Simulation summary

Task: estimate the ωB97M-V//PBE0-D3(BJ) in PySCF result for the gas-phase reaction Ni(CH2CHCH2)2 → Ni + CH2CHCH2CH2CHCH2 (remark: not checked against measurements; unsure, as CCSD(T) disagrees; a ground state's spin is unsure).
Answer: reaction enthalpy at 298 K 243.9 kJ/mol

Task: estimate the r2SCAN+SOC result for jacutingaite (HgPt$_2$Se$_3$) (r2SCAN lattice parameters and atomic positions).
Answer: product ρλ of resistivity and mean free path (constant mean free path, along a) 74.0 ×10⁻¹⁶ Ω m², product ρλ of resistivity and mean free path (constant mean free path, along c) 120 ×10⁻¹⁶ Ω m² and product ρλ of resistivity and mean free path (constant mean free path, from the conductivity's mean over directions) 84.9 ×10⁻¹⁶ Ω m²

Q: What does harmonic transition-state theory on r2SCAN+rVV10//rev-vdW-DF2 give for MoF$_6$* + Al* -> MoF$_5$* + AlF* on Mo (321) (remark: the same calculation in rev-vdW-DF2 missed its lab check on barriers; only an estimate, as no saddle converged; a reactant or product has no intact minimum)?
A: The log10 of the backward rate constant in s⁻¹ (300 °C, per site at unit coverages) is -11.2.

Q: What does transition-state theory on PBE0-D3(BJ) give for the gas-phase reaction Zr(MeCp)(NMe2)3 → Zr(MeCp)H(NMe2)2 + MeN=CH2 (remark: not checked against measurements)?
A: The log10 of the high-pressure rate constant in s⁻¹ (200 °C) is -9.3, the log10 of the high-pressure rate constant in s⁻¹ (300 °C) is -5.5 and the log10 of the high-pressure rate constant in s⁻¹ (400 °C) is -2.8.

Task: estimate the r²SCAN result for a zinc-for-beryllium substitution (Zn$_{\mathrm{Be}}$) in wurtzite BeO.
Answer: unpaired electrons (charge +1) 1, unpaired electrons (charge 0) 0.0 and unpaired electrons (charge -2) 0.0

Task: estimate the r2SCAN+rVV10 result for interstitial platinum (Pt$_{\mathrm{i}}$) in alpha-GeTe (#160).
Answer: Bader charge of the Pt atom (defect charge 0) -0.65 e

Q: What does GGA-PBEsol give for the band of the antisymmetric Si-C stretch of CH3 bonded to Ru and Si (one mode per cell) at the reacting site before the step Cl* + SiMe3* → SiMe3Cl (earlier: SiMe3Cl dissociates at its bond to Cl) on bare Ru(0001) (1.0 nm² cell) (remark: not checked against measurements)?
A: The infrared intensity (per cell, field normal to the surface) is 0.0 km/mol.

Q: What does r2SCAN+rVV10//rev-vdW-DF2 give for monoclinic Rh1 Zn13 (#12) (remark: not checked against measurements)?
A: The harmonic free energy of formation at 200 °C is -0.136 eV/atom, the harmonic free energy of formation at 300 °C is -0.135 eV/atom and the harmonic free energy of formation at 400 °C is -0.134 eV/atom.

Task: estimate the r2SCAN ΔSCF on r2SCAN+rVV10 geometries result for a surface Ga atom (bonded to 3 N, and to C of the adsorbate; 0.2 Å above the adsorbate-free surface's top heavy atom) beside reacted SiMe3Cl (split into C2H6ClSi (on Ga and N) and CH3 (on Ga)) on bare GaN (10$\bar{1}$0) substrate (adsorbate coverage of 1.01 per nm²) (remark: its lab check passed, but had no case like this; its calibration, in a metal, may not carry over; other products may be lower).
Answer: core-level Ga 2p3/2 binding energy (from the vacuum level of the adsorbate-free surface, calibrated to one measured line) 1121.95 eV

Task: estimate the BEEF-vdW on rescaled rev-vdW-DF2 geometries result for Ni in place of one Si atom 0.6 Å below the Ni-terminated δ-Ni2Si(100) surface (axes b < a < c) (remark: the same calculation in rev-vdW-DF2 missed its lab check on pure metals).
Answer: segregation energy (from the like site 3.5 Å deep, negative if this site is favored) 0.22 eV

Q: What does ωB97M-V/SMD//B3LYP-D4 with 12 explicit outer waters give for the aqueous equilibrium [Cu(C2H3N3)(OH)] + C2H2N3⁻ ⇌ [Cu(C2H2N3)2]⁻ + H2O (ligand, in any protonation state: 1,2,4-triazole) (remark: this method missed its lab check; the method's mean absolute error on like measurements is 1.8 log units)?
A: The log10 of the binding constant at 25 °C is 9.7 and the standard Gibbs energy of reaction at 25 °C is -55.3 kJ/mol.

Task: estimate the ωB97M-V//r2SCAN+rVV10 result for the reaction MoCl4* + H2 → MoHCl3* + HCl on hydroxylated monoclinic ZrO2(-111), with 4.5 bridging OH per nm², carrying the product of MoCl5 → MoCl4* + Cl* (1.33 nm² surface unit cell) (remark: not checked against measurements; the precursor's own reaction is doubtful; the reference surface relaxed to a lower form).
Answer: reaction energy (from the separated reactants to the adsorbed products) 1.62 eV, reaction energy (from the separated reactants to the separated products) 1.66 eV and desorption energy of the gaseous product 0.04 eV

Task: estimate the transition-state theory on r2SCAN+rVV10 (no better than guessing on published processes) result for the initial uptake of MoCl5 after the inhibitor aniline (100 Pa; a full layer wherever it stays) on bare Mo(110) versus amorphous SiO2 with 4.1 Si-CH3 per nm² (precursor supplied at 10 Pa) (remark: this method missed its lab check on sticking probabilities; first steps on ideal surfaces, not a film's selectivity; one patch of a glass that a learned potential made; the limits are for a further step that takes 1 s or no time; the slab may have a lower form; this approach missed its lab check on selectivity; uptake on methylated SiO2 is rough).
Answer: lower limit of log10 of the uptake rate on Mo(110) over that on methylated SiO2 (250 °C) 18.3, lower limit of log10 of the uptake rate on Mo(110) over that on methylated SiO2 (400 °C) 13.6, lower limit of log10 of the uptake rate on Mo(110) over that on methylated SiO2 (550 °C) 11.2, upper limit of log10 of the uptake rate on Mo(110) over that on methylated SiO2 (250 °C) 21.9, upper limit of log10 of the uptake rate on Mo(110) over that on methylated SiO2 (400 °C) 18.2 and upper limit of log10 of the uptake rate on Mo(110) over that on methylated SiO2 (550 °C) 15.8

Q: What does rev-vdW-DF2 give for Ni in place of one Si atom 2.1 Å below the Sc-terminated ScSi(010) surface (axes c < a < b) (remark: this method missed its lab check on pure metals)?
A: The substitution energy (Ni taken from ferromagnetic solid Ni, Si returned to solid Si) is 0.64 eV.

Task: estimate the HSE result for tetragonal Ge3 Ir1 Sr1 (#107) (r2SCAN lattice parameters and atomic positions).
Answer: mean Fermi velocity 7.62 ×10⁵ m/s

Task: estimate the HSE06 ΔSCF on r2SCAN geometries result for N on S's site next to a vacancy of S in 2H-MoS2 (P63/mmc) (2H polytype, at the measured lattice, charge +1, atom: N with 3 Mo at 1.93 Å, part of the defect) (remark: such values missed their lab check).
Answer: core-level N 1s binding-energy shift (relative to N on S's site at charge -1) 2.34 eV

Q: What does r²SCAN give for an In atom (neighbours O at 2.14, 2.17, 2.22, 2.26 and 2.31 Å; H at 1.97 Å; nearest metal Zn at 3.02 Å; 1.97 Å from the defect) at an O vacancy holding one H (charge +1; as H on metal; the missing O was bonded to 2 In, 1 Ga and 1 Zn; nearest metals In at 2.1 Å, Zn at 2.2 Å, In at 2.2 Å, Ga at 2.5 Å and Zn at 3.0 Å) in amorphous InGaZnO_x (In/Ga/Zn molar ratio 2/1/1) (remark: not checked against measurements; a learned potential made the glass; without the cell's charged background, about 0.2 eV higher per unit of positive charge; with the core hole its sign may differ)?
A: The initial-state In 1s binding-energy shift (relative to its element's mean in the defect-free film) is 0.51 eV and the initial-state In 1s binding-energy shift (relative to the same atom without the defect) is 0.23 eV.

Task: estimate the HSE result for interstitial carbon (C$_{\mathrm{i}}$) in monoclinic Al3 N4 Y1 (#8) (ordered phase of the alloy) (remark: a lower state may be missing; a charge may not be stable; the host's gap may be too narrow; this method missed its lab check).
Answer: transition level above valence band (+1/0) 2.53 eV, transition level below conduction band (+1/0) 1.21 eV, transition level above valence band (0/-1) 2.57 eV and transition level below conduction band (0/-1) 1.17 eV

Q: What does transition-state theory on rev-vdW-DF2//r2SCAN+rVV10 give for the reaction O-H* + SiHCl3 → O-SiHCl2* + HCl (first ligand exchange) on low-cristobalite SiO$_2$(101) with 4.9 single silanol groups per square nanometre (surface cell area 1.63 nm²) (remark: r2SCAN+rVV10 missed its lab check on barriers)?
A: The log10 of the rate of crossing the barrier in s⁻¹ (from the gas at 1 Torr, per free site, 100 °C) is -5.7, the log10 of the rate of crossing the barrier in s⁻¹ (from the gas at 1 Torr, per free site, 200 °C) is -4.4, the log10 of the rate of crossing the barrier in s⁻¹ (from the gas at 1 Torr, per free site, 300 °C) is -3.5, the log10 of the rate of crossing the barrier in s⁻¹ (from the gas at 1 Torr, per free site, 400 °C) is -2.9, the log10 of the rate constant of crossing the barrier in s⁻¹ (from the adsorbed state, 100 °C) is 1.1 and the log10 of the rate constant of crossing the barrier in s⁻¹ (from the adsorbed state, 200 °C) is 3.3.

Q: What does r2SCAN on HSE06 geometries give for a copper-for-gallium substitution (Cu$_{\mathrm{Ga}}$) in β-Ga$_2$O$_3$ (charge 0, spin 1, on the Ga site with 6 O at a mean 2.00 Å, about Cs symmetry, nucleus: Cu with 6 O at 1.94 to 2.05 Å, part of the defect and with the most spin) (remark: transition-metal guests' couplings missed their lab check; much of the isotropic part may be the PAW potential's error; the orbital term is left out, and may be large)?
A: The isotropic ⁶³Cu hyperfine coupling a is -247 MHz.

Q: What does CCSD(T)//ωB97X-D3(BJ) give for gaseous CClBr (name: bromochloromethylene) (remark: not checked against measurements)?
A: The vertical electron affinity is 1.35 eV, the adiabatic electron affinity is 1.75 eV and the anion vertical detachment energy is 2.03 eV.

Q: What does r2SCAN ΔSCF on r2SCAN+rVV10 geometries give for a Cl atom (in Cl4Ta; bonded to Ta, and to In of the surface) of reacted TaCl5 (split into Cl4Ta (on In and O) and Cl (on Ga)) on a-InGaZnO$_4$ functionalized with OH at 6.9 groups/nm² (adsorbate coverage of 0.86 per nm²) (remark: not checked against measurements; one small patch, and a learned potential made the glass; the surface is metastable, as it has a lower form; other products may be lower)?
A: The core-level Cl 2p3/2 binding-energy shift (relative to Cl bonded to Ta in gaseous TaCl5, the mean over its unlike such atoms) is -2.57 eV, the initial-state part of the Cl 2p3/2 shift (relative to Cl bonded to Ta in gaseous TaCl5, the mean over its unlike such atoms) is -1.61 eV and the final-state (screening) part of the Cl 2p3/2 shift (relative to Cl bonded to Ta in gaseous TaCl5, the mean over its unlike such atoms) is -0.96 eV.

Task: estimate the PBE0-D3(BJ) result for the gas-phase reaction Zr(OMe)4(NH2Me) → Zr(OMe)4 + MeNH2 (remark: not checked against measurements).
Answer: bond dissociation enthalpy at 298 K 59.5 kJ/mol and reaction entropy at 298 K and 1 bar 139 J/(mol K)

Q: What does r²SCAN give for an O atom (bonded to 1 In and 2 Zn; to 2 In and 2 Zn without the defect; 3.87 Å from the defect) at interstitial H (charge +1; as a hydroxyl; nearest metals Zn at 2.4 Å, Zn at 2.6 Å, Zn at 2.6 Å, In at 2.7 Å and In at 2.8 Å) in amorphous oxide of In and Zn in the atomic ratio 1:2 (remark: such values missed their lab check; a learned potential made the glass)?
A: The quadrupole coupling C_Q of ¹⁷O is 2.21 MHz and the field-gradient asymmetry η is 0.20.

Task: estimate the transition-state theory on r2SCAN+rVV10 result for the etch step (*Si)(*SiH)2SiH + HF(g) + H2O(g) → (*Si)(*SiH)SiHF + *SiH2 + H2O(g) (HF breaking the Si-Si chain bond, with H2O as the proton's relay) on hydrogen-terminated silicon (110) with one Si-H bond per top-layer atom (1.25 nm² supercell) (remark: this method missed its lab check on barriers; a lower path may exist).
Answer: log10 of the rate constant of crossing the barrier in s⁻¹ (from the adsorbed state, 25 °C) -20.9, log10 of the rate constant of crossing the barrier in s⁻¹ (from the adsorbed state, 250 °C) -7.5 and log10 of the rate constant of crossing the barrier in s⁻¹ (from the adsorbed state, 600 °C) -0.5

Q: What does r2SCAN+rVV10 give for one triplet O2 molecule in amorphous SiOCN with 11% H (modelled as Si40O40N18C10H14) (at one cell's bottleneck, in a ring of 9 Si, 2 C, 4 N and 3 O atoms, centred 1.97 Å from the nearest atom of the undisturbed glass, closest contact O to H 2.37 Å, at the transition state) (remark: the glass is a bond-switching model; the search can miss sites where the gas takes an electron or reacts)?
A: The Bader charge of the molecule is -0.08 e, the share of the free molecule's spin that stays on it is 0.97, the bond length in the molecule is 1.231 Å, the largest displacement of an atom of the glass is 1.19 Å and the strain energy of the glass is 0.34 eV.

Q: What does ωB97X-D3(BJ) give for gaseous GeHBr2 (name: dibromogermyl radical)?
A: The Ge-H distance is 1.547 Å, the Ge-Br distance (center to ligand) is 2.293 Å, the Br-Ge-Br angle is 109 degrees, the smallest Br-Ge-H angle is 107 degrees and the largest Br-Ge-H angle is 108 degrees.

Q: What does r²SCAN give for tetragonal Mo$_2$N (r2SCAN lattice parameters and atomic positions) (remark: the lattice has imaginary phonons at 295 K in one or more functionals)?
A: The ballistic conductance per area (across the (001) plane) is 0.853 ×10¹⁵ S/m², the ballistic conductance per area (across the (100) plane) is 0.933 ×10¹⁵ S/m², the ballistic conductance per area (across the (110) plane) is 0.927 ×10¹⁵ S/m², the ballistic conductance per area (across the (101) plane) is 0.925 ×10¹⁵ S/m² and the ballistic conductance per area (across the (111) plane) is 0.929 ×10¹⁵ S/m².

Task: estimate the HSE06-D3(BJ)//r2SCAN+rVV10 result for the reaction O-H* + Ru(C6H6)(chd) → O-Ru(C6H6)(chd·H)* (Ru(C6H6)(chd) = (benzene)(1,3-cyclohexadiene)ruthenium) on amorphous MoO$_3$ surface bearing 4.1 OH groups per square nanometer, a model of the native oxide on Mo metal (1.46 nm² surface unit cell) (remark: not checked against measurements; one patch of a glass that a learned potential made).
Answer: reaction energy (from the separated reactants to the adsorbed products) -1.76 eV

Task: estimate the r²SCAN result for Mo migration by the vacancy mechanism in Ta2N (P-31m) (on Ta's site, paired with a vacancy of Ta) (remark: not checked against measurements).
Answer: solute-vacancy binding energy (positive if they attract) 0.26 eV

Task: estimate the ωB97M-V/C-PCM//B3LYP-D4 result for the aqueous cleavage of the Si-Si bond of Si(OSiH3)(SiH3)(OH)-SiH3 (a cluster model of silicon with oxygen) by HF2⁻ (3 additional explicit water molecules, 1 M etchant, associative mechanism) (remark: this method missed its lab check).
Answer: Gibbs energy of the reactant complex relative to the separated reactants (25 °C) 26.5 kJ/mol, Gibbs energy of the first transition state relative to the separated reactants (Si-F forms and 2 H transfers, 25 °C) 39.1 kJ/mol, Gibbs energy of the first intermediate relative to the separated reactants (adduct, 25 °C) 33.9 kJ/mol, Gibbs energy of the second transition state relative to the separated reactants (Si-Si breaks, 25 °C) 49.8 kJ/mol, Gibbs energy of the second intermediate relative to the separated reactants (with the bond broken and a new group on the center, 25 °C) 39.0 kJ/mol and Gibbs energy of the third transition state relative to the separated reactants (H transfer, 25 °C) 41.3 kJ/mol

Task: estimate the HSE result for P on Te's site in α-TeO2 (P41212) (remark: a charge may not be stable; not checked against measurements).
Answer: zero phonon line (hole capture at charge -1) 2.36 eV, relaxation energy (hole capture at charge -1) 0.83 eV, mean phonon energy (hole capture at charge -1) 60 meV, classical barrier to nonradiative capture (hole capture at charge -1) 0.69 eV, emission peak if radiative (hole capture at charge -1) 1.52 eV and emission width at 300 K (hole capture at charge -1) 0.58 eV